DFT results

Within Boltzmann equation in r2SCAN, K3FeO3 (space group C2/m) (remark: without scattering by spins) is found to have a lattice thermal conductivity anisotropy κ<sub>max</sub>/κ<sub>min</sub> at room temperature (r2SCAN) of 1.57, a κ<sub>lat</sub> along the lowest-conductivity axis (T = 300 K, r²SCAN) of 1.10 W/(m K) and an isotropic average of the lattice thermal conductivity tensor at room temperature (Boltzmann transport, r2SCAN meta-GGA) of 1.36 W/(m K).
Zn<sub>3</sub>SeS<sub>2</sub> (space group No. 9) was studied in Boltzmann equation in r2SCAN, where its lattice thermal conductivity anisotropy κ<sub>max</sub>/κ<sub>min</sub> at room temperature (r2SCAN) equals 1.16, its κ<sub>lat</sub> along the lowest-conductivity axis (T = 300 K, r²SCAN) equals 16.58 W/(m K), its mean relative phonon linewidth at room temperature (r2SCAN) equals 1.5 % and its isotropic average of the lattice thermal conductivity tensor at room temperature (Boltzmann transport, r2SCAN meta-GGA) equals 17.89 W/(m K).
K<sub>4</sub>IrO<sub>4</sub> (space group No. 12) was studied in Boltzmann equation in r2SCAN (remark: without scattering by spins), where its lattice thermal conductivity anisotropy κ<sub>max</sub>/κ<sub>min</sub> at room temperature (r2SCAN) equals 1.6, its κ<sub>lat</sub> along the lowest-conductivity axis (T = 300 K, r²SCAN) equals 1.15 W/(m K) and its isotropic average of the lattice thermal conductivity tensor at room temperature (Boltzmann transport, r2SCAN meta-GGA) equals 1.60 W/(m K).
Within Boltzmann equation in r2SCAN, BaFeTeO<sub>6</sub> (space group No. 5) (remark: without scattering by spins) is found to have a lattice thermal conductivity anisotropy κ<sub>max</sub>/κ<sub>min</sub> at room temperature (r2SCAN) of 1.6, a κ<sub>lat</sub> along the lowest-conductivity axis (T = 300 K, r²SCAN) of 3.96 W/(m K) and an isotropic average of the lattice thermal conductivity tensor at room temperature (Boltzmann transport, r2SCAN meta-GGA) of 5.36 W/(m K).
FeTi2O5 (space group Cmcm) was studied in Boltzmann equation in r2SCAN (remark: without scattering by spins), where its lattice thermal conductivity anisotropy κ<sub>max</sub>/κ<sub>min</sub> at room temperature (r2SCAN) equals 1.22, its κ<sub>lat</sub> along the lowest-conductivity axis (T = 300 K, r²SCAN) equals 6.10 W/(m K) and its isotropic average of the lattice thermal conductivity tensor at room temperature (Boltzmann transport, r2SCAN meta-GGA) equals 6.83 W/(m K).
ordered Mg<sub>0.2</sub>Zn<sub>0.8</sub>S (space group No. 156) was studied in Boltzmann equation in r2SCAN, where its lattice thermal conductivity anisotropy κ<sub>max</sub>/κ<sub>min</sub> at room temperature (r2SCAN) equals 1.76, its κ<sub>lat</sub> along the lowest-conductivity axis (T = 300 K, r²SCAN) equals 13.04 W/(m K), its mean relative phonon linewidth at room temperature (r2SCAN) equals 1.7 % and its isotropic average of the lattice thermal conductivity tensor at room temperature (Boltzmann transport, r2SCAN meta-GGA) equals 19.60 W/(m K).
Within Boltzmann equation in r2SCAN, BaRuO<sub>4</sub> (space group No. 88) (remark: without scattering by spins) is found to have a lattice thermal conductivity anisotropy κ<sub>max</sub>/κ<sub>min</sub> at room temperature (r2SCAN) of 1.19, a κ<sub>lat</sub> along the lowest-conductivity axis (T = 300 K, r²SCAN) of 1.29 W/(m K) and an isotropic average of the lattice thermal conductivity tensor at room temperature (Boltzmann transport, r2SCAN meta-GGA) of 1.45 W/(m K).
Within Boltzmann equation in r2SCAN, kesterite-type Cu<sub>2</sub>ZnSnSe<sub>4</sub> (remark: without scattering by electrons) is found to have a lattice thermal conductivity anisotropy κ<sub>max</sub>/κ<sub>min</sub> at room temperature (r2SCAN) of 1.06, a κ<sub>lat</sub> along the lowest-conductivity axis (T = 300 K, r²SCAN) of 7.03 W/(m K) and an isotropic average of the lattice thermal conductivity tensor at room temperature (Boltzmann transport, r2SCAN meta-GGA) of 7.17 W/(m K). In experiments on it, the thermal conductivity is 3.2 W/(m K).
Within Boltzmann equation in r2SCAN, CaGd<sub>4</sub>O<sub>7</sub> (space group No. 2) (remark: without scattering by spins) is found to have a lattice thermal conductivity anisotropy κ<sub>max</sub>/κ<sub>min</sub> at room temperature (r2SCAN) of 1.44, a κ<sub>lat</sub> along the lowest-conductivity axis (T = 300 K, r²SCAN) of 2.25 W/(m K) and an isotropic average of the lattice thermal conductivity tensor at room temperature (Boltzmann transport, r2SCAN meta-GGA) of 2.70 W/(m K).
CoGa<sub>2</sub>S<sub>4</sub> (space group No. 82) was studied in Boltzmann equation in r2SCAN (remark: without scattering by spins), where its lattice thermal conductivity anisotropy κ<sub>max</sub>/κ<sub>min</sub> at room temperature (r2SCAN) equals 1.3, its κ<sub>lat</sub> along the lowest-conductivity axis (T = 300 K, r²SCAN) equals 15.35 W/(m K) and its isotropic average of the lattice thermal conductivity tensor at room temperature (Boltzmann transport, r2SCAN meta-GGA) equals 16.87 W/(m K).
Within Boltzmann equation in r2SCAN, Na<sub>3</sub>NiO<sub>3</sub> (space group No. 2) (remark: without scattering by spins) is found to have a lattice thermal conductivity anisotropy κ<sub>max</sub>/κ<sub>min</sub> at room temperature (r2SCAN) of 1.25, a κ<sub>lat</sub> along the lowest-conductivity axis (T = 300 K, r²SCAN) of 2.35 W/(m K) and an isotropic average of the lattice thermal conductivity tensor at room temperature (Boltzmann transport, r2SCAN meta-GGA) of 2.65 W/(m K).
YCrO<sub>3</sub> (space group No. 62) was studied in Boltzmann equation in r2SCAN (remark: without scattering by spins), where its lattice thermal conductivity anisotropy κ<sub>max</sub>/κ<sub>min</sub> at room temperature (r2SCAN) equals 1.02, its κ<sub>lat</sub> along the lowest-conductivity axis (T = 300 K, r²SCAN) equals 9.56 W/(m K) and its isotropic average of the lattice thermal conductivity tensor at room temperature (Boltzmann transport, r2SCAN meta-GGA) equals 9.63 W/(m K).
Within Boltzmann equation in r2SCAN, calcite-type VBO<sub>3</sub> (remark: without scattering by spins) is found to have a lattice thermal conductivity anisotropy κ<sub>max</sub>/κ<sub>min</sub> at room temperature (r2SCAN) of 1.03, a κ<sub>lat</sub> along the lowest-conductivity axis (T = 300 K, r²SCAN) of 30.21 W/(m K) and an isotropic average of the lattice thermal conductivity tensor at room temperature (Boltzmann transport, r2SCAN meta-GGA) of 30.88 W/(m K).
Within Boltzmann equation in r2SCAN, AgSeO4 (space group C2/c, No. 15) (remark: without scattering by spins) is found to have a lattice thermal conductivity anisotropy κ<sub>max</sub>/κ<sub>min</sub> at room temperature (r2SCAN) of 3.86, a κ<sub>lat</sub> along the lowest-conductivity axis (T = 300 K, r²SCAN) of 1.16 W/(m K) and an isotropic average of the lattice thermal conductivity tensor at room temperature (Boltzmann transport, r2SCAN meta-GGA) of 2.87 W/(m K).
Within Boltzmann equation in r2SCAN, CuVF6 (space group P-1) (remark: without scattering by spins) is found to have a lattice thermal conductivity anisotropy κ<sub>max</sub>/κ<sub>min</sub> at room temperature (r2SCAN) of 2.99, a κ<sub>lat</sub> along the lowest-conductivity axis (T = 300 K, r²SCAN) of 2.05 W/(m K) and an isotropic average of the lattice thermal conductivity tensor at room temperature (Boltzmann transport, r2SCAN meta-GGA) of 4.09 W/(m K).
Within Boltzmann equation in r2SCAN, Na3CoO3 (space group P-1) (remark: without scattering by spins) is found to have a lattice thermal conductivity anisotropy κ<sub>max</sub>/κ<sub>min</sub> at room temperature (r2SCAN) of 1.18, a κ<sub>lat</sub> along the lowest-conductivity axis (T = 300 K, r²SCAN) of 2.64 W/(m K) and an isotropic average of the lattice thermal conductivity tensor at room temperature (Boltzmann transport, r2SCAN meta-GGA) of 2.87 W/(m K).